Computed values

Within RPBE on r²SCAN geometries, an Au-for-Ti substitution (Au_{Ti}) in titanium diboride (TiB2) (P6/mmm, #191) (remark: not checked against measurements; may not be converged with the cell's size) is found to have a solution energy of Au relative to bulk Au and bulk Ti of 7.25 eV.
The reaction Ga(C2H5)3* → Ga vacancy + Ga(C2H5)3(g) at a top Ga atom (originally bonded to 5 F) on amorphous-phase GaF3 (cell area 1.39 nm²) was studied in ωB97M-V//r²SCAN+rVV10 (remark: not checked against measurements; a state may be metastable; one site of one small amorphous model), where its energy change on desorption of the etch product equals 2.18 eV.
C on Si's site in beta-Si3N4 (P63/m) (net spin 1 μB at charge +1 and 0 μB at charge 0) was studied in DD-r²SCAN, where its ΔQ (+1/0) equals 3.90 amu^½ Å and its max. atomic displacement, +1/0 equals 0.68 angstrom.
Within r²SCAN+rVV10, a C atom (bonded to 2 H and 2 C; one of 2 alike) of intact adsorbed trimethyl(pyrrolidino)silane on bare W(110) (coverage 0.88 per nm²) is found to have a carbon–hydrogen bond length of 1.09 angstrom, an internuclear distance of the carbon-carbon bond of 1.52 angstrom and a vertical distance above the highest heavy atom of the adsorbate-free surface of 3.9 angstrom.
Within r²SCAN + transition-state theory with a kT/h prefactor, a Si dangling bond (backed by three Si, a centre of the Pb family) near the interface of SiO2 on Si(001) (0.9 Å into the Si from interface 1, total charge 0, reaction: Si-H + H′2 → Si-H′ + HH′) (remark: one path at one site in one model; the same calculation in HSE06 missed its lab check) is found to have a decadic logarithm of the forward rate constant in 1/s, corrected for zero-point energy, at 125 °C of -20.3, a decadic logarithm of the forward rate constant in 1/s, corrected for zero-point energy, at 400 °C of -6.5, a base-10 logarithm of the reverse rate constant (s⁻¹) including zero-point energy at 125 °C of -18.3 and a base-10 logarithm of the reverse rate constant (s⁻¹) including zero-point energy at 400 °C of -5.3.
The Zr-Zr pair (Zr_{Sc}–Zr_{Sc}) in cubic scandium sesquioxide (Ia-3, #206) (charge -2, on the Sc site with 6 O at 2.08 to 2.16 Å, atom: Zr with 6 O at 2.04 to 2.46 Å, part of the defect) was studied in HSE06 ΔSCF on r²SCAN geometries (remark: such values missed their lab check, which had only other elements; less sure, as charge may have moved towards the hole), where its Zr 3d XPS chemical shift vs. Zr on the Sc site (q = +1) equals -3.43 eV.
Within optB88-vdW on rev-vdW-DF2 geometries, an ordered monolayer of the carboxylic acid C8H8O2 (R-COOH → RCOO* + ½ H2, R = benzyl) on bare Pt(111) surface (grafting density 5 molecules/nm², 2 per simulation cell) (remark: not checked against measurements) is found to have a ΔE_rxn per molecule (vs uncoated surface + gas, negative if favourable) of -0.77 eV.
Within GGA-PBEsol, the band of the bend of OH bonded to Si (mixed with the motion of the slab's own bonds; Si-O stretch of OH bonded to Si; the 2nd highest in wavenumber of 3 such; one mode per cell) at the reacting site before the step O-H* + SiMe3(NMe2) → O-SiMe2(NMe2)* + CH4 on SiO2 (amorphous, surface OH: 4.1 nm⁻²) (simulation cell of 1.5 nm²) (remark: not checked against measurements; one small patch, and a learned potential made the glass; less sure, as it couples to atoms that were held) is found to have an out-of-plane IR intensity per cell of 55 km/mol.
the gas-phase ligand exchange WBr5 + Al(CH3)2Cl → WBr4Cl + Al(CH3)2Br was studied in CCSD(T)//ωB97X-D3(BJ) (remark: not checked against measurements; strong spin-orbit coupling is left out), where its ΔH of reaction at 298 K equals 4.2 kJ/mol.
Within r²SCAN with semicore states, an O atom (bonded to 2 In and 1 Ga at 1.82 to 2.11 Å) in amorphous In-Ga-O with In:Ga = 3:1 (no defects, quench #7) (remark: such values missed their lab check; a learned potential made the glass) is found to have an oxygen-17 quadrupolar coupling C_Q of 5.43 MHz.
ordinary-density a-SiO2 from a bond-switching model, with one extra Ni atom (total charge +1, EF halfway between the band edges, sample mean over cells with the metal at each cell's lowest-energy site) was studied in HSE06 on r²SCAN geometries (remark: not checked against measurements; the glass is a bond-switching model), where its formation energy with μ_Ni set to the energy of an isolated Ni atom equals -2.14 eV.
Within r²SCAN+rVV10, a surface Ti atom (bonded to 2 F and 3 O, and to 2 O of the adsorbate; 1.0 Å below the adsorbate-free surface's top heavy atom) beside intact adsorbed acetylacetone (enol) on fluorine-terminated anatase TiO2(101) with 5.2 terminal and 5.2 bridging F atoms per square nanometre (adsorption density 0.86 nm⁻²) (remark: a bond of the surface opens) is found to have a d_min(Ti–F) of 1.75 angstrom, a longest Ti-F bond distance of 2.03 angstrom, a d_min(Ti–O) of 1.99 angstrom, a longest Ti-O bond distance of 2.19 angstrom, a minimum substrate–adsorbate bond length d(Ti–O) of 2.05 angstrom and a longest surface–adsorbate Ti–O bond of 2.35 angstrom.
the reaction Ru(C2H5)Cp(CO)2(g) + 71/8 O2(g) → Ru(s) + 9 CO2(g) + 13/4 H2(g) + 7/4 H2O(g) was studied in r²SCAN+rVV10//rev-vdW-DF2 (remark: this method missed its lab check, putting depositions too far uphill), where its ΔE_rxn (electronic) equals -35.71 eV, its Gibbs free energy change at 200 °C for gaseous reactants and products each at 1 bar equals -38.13 eV, its Gibbs free energy change at 300 °C for gaseous reactants and products each at 1 bar equals -38.56 eV and its Gibbs free energy change at 400 °C for gaseous reactants and products each at 1 bar equals -39.00 eV.
The Sr-Zr pair (Sr_{La}–Zr_{La}) in A-lanthanum sesquioxide (charge 0, atom: Sr with 7 O at 2.42 to 2.97 Å, part of the defect) was studied in PBEsol ΔSCF on r²SCAN geometries (remark: such values missed their lab check, which had only other elements), where its Sr 3d XPS chemical shift vs. Sr on the La site (q = -1) equals 0.26 eV.
A Sb-for-Te substitution (Sb_{Te}) in zinc blende cadmium(II) telluride was studied in DD-RSH-CAM, where its Sb–Cd nearest-neighbour bond length for charge +1 equals 2.82 angstrom, its Sb dopant offset from the lattice site at q = +1 equals 0.71 angstrom, its Sb–Cd nearest-neighbour bond length for charge 0 equals 2.76 angstrom and its Sb dopant offset from the lattice site at q = 0 equals 0.04 angstrom.
Within r²SCAN molecular dynamics, the nitrogen recoil atom in boron nitride (BN) (F-43m, #216) (E_PKA = 29.7 eV, one run, T = 0 K, 184 atoms, CN = 4 (B), initial velocity ≈3° off [110] and 33° off the PKA→bonded neighbor vector, impact parameter b = 0.1 Å to N 2.5 Å ahead) is found to have an excess potential energy over the defect-free crystal at t = 26.81 fs of 23.16 eV, an excess potential energy over the defect-free crystal at t = 38.47 fs of 22.77 eV, an excess potential energy over the defect-free crystal at t = 57.71 fs of 20.76 eV, an excess potential energy over the defect-free crystal at t = 86.52 fs of 21.86 eV and an excess potential energy over the defect-free crystal at t = 131.61 fs of 19.73 eV.
a shorted thin-film capacitor of wurtzite-structured Al0.86Sc0.14N(0001) with N-terminated NbN(111) as top and bottom electrodes (8 cation monolayers, zigzag cation ordering, rock-salt NbN electrodes strained to the film's in-plane lattice, single-domain, planes counted in the direction of P) was studied in r²SCAN+rVV10 (remark: not checked against measurements; an electrode reconstructed; an interface reacted), where its electronic density of states D(EF) in cation layer 1 equals 0.00048 per eV per cation, its electronic density of states D(EF) in cation layer 2 equals 3.8e-05 per eV per cation, its electronic density of states D(EF) in cation layer 3 equals 1.3e-05 per eV per cation, its electronic density of states D(EF) in cation layer 4 equals 5e-06 per eV per cation, its electronic density of states D(EF) in cation layer 5 equals 2.7e-05 per eV per cation and its electronic density of states D(EF) in cation layer 6 equals 8.4e-05 per eV per cation.
A Ba-for-Zn substitution (Ba_{Zn}) in zincite (zinc monoxide) (electrically neutral, 1x10^20 defects/cc) was studied in HSE06 (partly with r²SCAN force constants) + T-matrix and Boltzmann transport (remark: the same calculation in r2SCAN missed its lab check), where its average phonon-defect scattering rate at 1.5 THz due to the mass difference only equals 1.6 ns⁻¹, its average phonon-defect scattering rate at 2 THz due to the mass difference only equals 9.0 ns⁻¹, its average phonon-defect scattering rate at 3 THz due to the mass difference only equals 36 ns⁻¹ and its average phonon-defect scattering rate at 4 THz due to the mass difference only equals 23 ns⁻¹.
A Re-for-Al substitution (Re_{Al}) in α-aluminum(III) oxide (R-3c, #167) (spin-polarized, total moment 2 μB at charge state 0 and 1 μB at charge state -1) was studied in DD-r²SCAN (remark: such values missed their lab check), where its photon energy of vertical emission on electron capture at charge 0, if radiative equals 1.84 eV, its vertical absorption energy for exciting an electron from the defect at charge -1 to the conduction band equals 4.22 eV, its vertical transition energy for radiative hole capture, initial charge state -1 equals 5.93 eV and its vertical optical transition energy for hole ionization at q = 0 equals 8.31 eV.
The N-vacancy pair (N_{O}–V_{Zn}) in indium gallium zinc oxide (InGaZnO4) (P2/m, #10) (ordered-cation model, O site with local environment Ga×2, Zn×2, mean 1.99 Å, N↑ − N↓ equivalent to 2 μB at q = +1 and 1 μB at q = 0) was studied in HSE06 + one-dimensional multiphonon theory (remark: one charge is never the lowest (negative U); other routes probably dominate; such values missed their lab check badly, and real capture can be far faster), where its electron-capture cross section of the +1 charge state at 300 K, direct multiphonon process equals 1.3e-17 cm², its electron-capture cross section of the +1 charge state at 150 K, direct multiphonon process equals 5.9e-18 cm², its electron-capture cross section of the +1 charge state at 450 K, direct multiphonon process equals 1.8e-17 cm², its electron trapping coefficient at 300 K via direct multiphonon emission, trap charge state +1 prior to capture equals 3e-10 cm³/s and its local Arrhenius activation energy of the electron-capture cross-section σn at about 300 K, trap charge +1 before capture equals 0.03 eV.
An H atom (neighbours In at 1.86 Å (which has 4 O), In at 1.96 Å (5 O); nearest O at 2.39 and 2.57 Å) at interstitial H (charge -1; as H on metal; nearest metals In at 1.9 Å, In at 2.0 Å, Ga at 2.7 Å, In at 3.1 Å and Zn at 3.2 Å) in amorphous indium gallium zinc oxide with an atomic ratio of In:Ga:Zn = 2:3:1 was studied in LAK on r²SCAN geometries (remark: such values missed their lab check, which had only other elements; a learned potential made the glass; usually not the lowest form at this charge; includes a lasting rearrangement of the glass), where its ²H quadrupolar coupling constant (C_Q) equals 0.067 MHz and its asymmetry ηQ of the quadrupole coupling tensor equals 0.05.
The Be-Fe pair (Be_{Ga}–Fe_{Ga}) in β-gallium sesquioxide (C2/m, #12) (ground-state configuration in each charge state) was studied in HSE (remark: the supercell may bias an open shell's anisotropy; not checked against measurements), where its slope of the defect formation energy versus biaxial strain in the (001) plane (tensile positive) for charge state 0 equals 193 meV/% and its formation energy change per unit tensile strain under [100] uniaxial stress, defect charge 0 equals 26 meV/%.
the reaction TiCpCl3* + SiH3* → TiCpCl2* + SiH3Cl* on Si-terminated C49-TiSi2(021) (axes a < c < b) was studied in r²SCAN+rVV10//rev-vdW-DF2 (remark: this method puts whole depositions too far uphill; an adsorbed state has a lower form, perhaps behind a barrier; the surface itself rearranges), where its reaction energy E_rxn, non-interacting separate adsorbates equals -0.40 eV.
Bi_2 cluster on the hydroxylated (-111) surface of monoclinic HfO2 with 2.3 nm⁻² terminal OH and 2.3 nm⁻² bridging OH (minimum-energy surface-parallel geometry) was studied in r²SCAN+rVV10, where its min. d(Bi–Bi), intracluster equals 2.78 angstrom, its d_min to surface O equals 2.37 angstrom, its Q_Bader of the cluster equals 0.16 e, its net spin magnetisation of the cluster by Hirshfeld partitioning equals 0.0 μB and its cluster/support interaction energy with the isolated cluster kept at its adsorbed geometry (positive for attraction) equals 1.18 eV.